| formula | case | functional | remark | stable charge from the valence band maximum to the conduction band minimum of Si0.25Ge0.75 [e] |
|---|---|---|---|---|
| Ge dangling bond (backed by two Si and one Ge) with added SH near the interface of SiO2 on relaxed Si0.25Ge0.75(001) | located in Si0.25Ge0.75, interface 1 at a distance of 1.4 Å | HSE06 | one site in one model; shallow levels aren't counted; a lower structure may be missing; its depth differs with its charge | 0.00 |